* amorphous InGaZnO4 (cooled at 3 K/ps), O atom (bonded to 1 Ga and 2 Zn; 3.83 Å from the defect) at an O vacancy holding two H (charge +2; as one H on metal and a hydroxyl; the missing O was bonded to 3 Ga; nearest metals Ga at 1.6 Å, Ga at 2.1 Å, Ga at 2.7 Å, Ga at 2.9 Å and In at 3.4 Å): r2SCAN (remark: such values missed their lab check; a learned potential made the glass; includes a lasting rearrangement of the glass; the sign means little, as η is near 1) C_Q(¹⁷O) -4.39 MHz, quadrupolar asymmetry parameter ηQ 0.98